r2SCAN meta-GGA run on TiRhAu (Imm2, orthorhombic) finished: electric field gradient Vzz at Ti = 2.33 ×10²¹ V/m², ηQ(Ti) = 0.67, magnitude of the Ti quadrupole coupling constant = 13.9 MHz, frequency of the uppermost Ti NQR line = 2.84 MHz, electric field gradient Vzz at Rh = -12.2 ×10²¹ V/m², ηQ(Rh) = 0.32
r2SCAN+U run on Na2MoF6 (P42/mnm) finished: saturation magnetisation μ_0M_s = 0.18 T
r2SCAN meta-GGA run on LaPt2Al2 (I4/mmm, tetragonal) finished: unscreened free-carrier plasma energy ħω_p = 5.73 eV, lowest of the three principal unscreened plasma energies = 4.04 eV, lowest plasmon excitation energy = 14.08 eV, quasi-static Q_LSPR (−ε1/ε2) at 633 nm = 1.1, solar absorptance of an opaque sample = 34 %, daylight transmittance of a 10 nm film = 43 %
r2SCAN+U+rVV10 run on Al2TiI2Br6 (C2/m, monoclinic) finished: abs(m_spin) on Ti (SOC) = 1.63 μ_B